Task: estimate the PBEsol result for Nb6CN5 in P-31m, no. 162 (remark: without LO-TO splitting).
Answer: highest optical phonon frequency at Γ 720 cm-1

Q: What does HSE06 give for BaSrPtBr in P21/m, no. 11 (remark: without LO-TO splitting)?
A: The highest optical phonon frequency at Γ is 135 cm-1.

Q: What does PET-OMAD-S (machine-learned potential) give for MgYCu2 in P63/mmc, no. 194 (remark: without LO-TO splitting)?
A: The highest optical phonon frequency at Γ is 268 cm-1.

Task: estimate the r2SCAN+D3(BJ) result for Al2SSe2 in Cc (remark: without LO-TO splitting).
Answer: highest optical phonon frequency at Γ 496 cm-1

Task: estimate the PET-MAD-S 1.6 (machine-learned potential) result for ZnHg3SeTe3 in R3m (remark: without LO-TO splitting).
Answer: highest optical phonon frequency at Γ 193 cm-1

Task: estimate the PET-OMAD-S (machine-learned potential) result for Ga5PBi3Sb in R3m, no. 160 (remark: without LO-TO splitting).
Answer: highest optical phonon frequency at Γ 322 cm-1

Q: What does HISS give for NiSi2 in Fm-3m (+2.25% biaxial strain in the (110) plane) (remark: without LO-TO splitting)?
A: The highest optical phonon frequency at Γ is 351 cm-1.

Q: What does PBEsol give for MgNiO2 in I41/amd, no. 141 (ε_biax = +1% in the (001) plane) (remark: not the ground state; without LO-TO splitting)?
A: The highest optical phonon frequency at Γ is 485 cm-1.

Task: estimate the EAM (force field) result for AgNi7 in P4/mmm, no. 123 (same cell size and shape as AgCu7) (remark: without LO-TO splitting).
Answer: highest optical phonon frequency at Γ 264 cm-1

Q: What does PBEsol give for ordered In0.5Al0.5P0.75Sb0.25 in Amm2, no. 38 (remark: without LO-TO splitting)?
A: The highest optical phonon frequency at Γ is 413 cm-1.

Q: What does r2SCAN give for ZnSnSeO6 in P312, no. 149 (remark: without LO-TO splitting)?
A: The highest optical phonon frequency at Γ is 669 cm-1.

Task: estimate the PBEsol result for Pd4Zn2GaSn in P4/mmm, no. 123 (remark: without LO-TO splitting).
Answer: highest optical phonon frequency at Γ 205 cm-1

Q: What does HISS give for A15 V3Ir in Pm-3n, no. 223 (sheared by +2.25% between the [001] and [110] axes) (remark: without LO-TO splitting)?
A: The highest optical phonon frequency at Γ is 338 cm-1.

Task: estimate the MACE-MPA-0+D3(BJ) (machine-learned potential) result for BiAsSe3 in R3m, no. 160 (at 2 GPa) (remark: without LO-TO splitting).
Answer: highest optical phonon frequency at Γ 234 cm-1

Q: What does r2SCAN give for CaMnSi2O6 in R-3, no. 148 (-1% uniaxial deformation along [11-20]) (remark: without LO-TO splitting)?
A: The highest optical phonon frequency at Γ is 1086 cm-1.

Task: estimate the PET-OMAD-S (machine-learned potential) result for Ta2V2CN in Pm, no. 6 (remark: without LO-TO splitting).
Answer: highest optical phonon frequency at Γ 714 cm-1

Q: What does HISS give for Ra2ZnWO6 in Fm-3m, no. 225 (remark: without LO-TO splitting)?
A: The highest optical phonon frequency at Γ is 837 cm-1.

Q: What does PBEsol give for Cs2HfBr5I in I4mm, no. 107 (-1% uniaxial deformation along [110]) (remark: without LO-TO splitting)?
A: The highest optical phonon frequency at Γ is 195 cm-1.

Q: What does PBEsol give for Nb2Ni in I4/mcm, no. 140 (ε_biax = +2.4% in the (100) plane) (remark: without LO-TO splitting)?
A: The highest optical phonon frequency at Γ is 281 cm-1.

Task: estimate the PBEsol result for Sc2TiNbGe2 in P-4m2, no. 115 (remark: without LO-TO splitting).
Answer: highest optical phonon frequency at Γ 309 cm-1

Task: estimate the PBEsol result for Li2BeGeSe4 in I-4, no. 82 (same cell size and shape as Li2BeSiSe4) (remark: without LO-TO splitting).
Answer: highest optical phonon frequency at Γ 512 cm-1

Task: estimate the PET-OMat-S (machine-learned potential) result for Sc4HfCu in P4/mmm, no. 123 (remark: without LO-TO splitting).
Answer: highest optical phonon frequency at Γ 194 cm-1

Task: estimate the PBEsol result for Ca2BeN2 in I4/mmm, no. 139 (remark: without LO-TO splitting).
Answer: highest optical phonon frequency at Γ 1208 cm-1

Q: What does PBEsol give for ordered GaAs0.8Sb0.2 in R3m, no. 160 (remark: without LO-TO splitting)?
A: The highest optical phonon frequency at Γ is 262 cm-1.

Task: estimate the PET-OMat-S (machine-learned potential) result for MgPd2In3 in P6/mmm, no. 191 (remark: without LO-TO splitting).
Answer: highest optical phonon frequency at Γ 233 cm-1

Task: estimate the optB88-vdW result for ordered Ba0.5Ca0.5As in P-6m2, no. 187 (remark: without LO-TO splitting).
Answer: highest optical phonon frequency at Γ 213 cm-1

Q: What does PET-MAD-S 1.6 (machine-learned potential) give for MgAg2SiS4 in I-4 (remark: without LO-TO splitting)?
A: The highest optical phonon frequency at Γ is 478 cm-1.

Q: What does PET-OMat-S (machine-learned potential) give for Ag3VTe4 in P-43m (+1% biaxial strain in the (110) plane) (remark: without LO-TO splitting)?
A: The highest optical phonon frequency at Γ is 256 cm-1.

Task: estimate the PBEsol result for ordered TiSi0.5Ge0.5O4 in I-4m2, no. 119 (same cell size and shape as Sn2SiGeO8) (remark: without LO-TO splitting).
Answer: highest optical phonon frequency at Γ 848 cm-1

Q: What does MACE-MPA-0 (machine-learned potential) give for Ti6CO2 in P-31m, no. 162 (remark: without LO-TO splitting)?
A: The highest optical phonon frequency at Γ is 514 cm-1.

Q: What does r2SCAN give for BaAg2SiS4 in I222, no. 23 (remark: without LO-TO splitting)?
A: The highest optical phonon frequency at Γ is 510 cm-1.

Q: What does PET-OMAD-S (machine-learned potential) give for Ca2AuSi in Fm-3m (remark: without LO-TO splitting)?
A: The highest optical phonon frequency at Γ is 219 cm-1.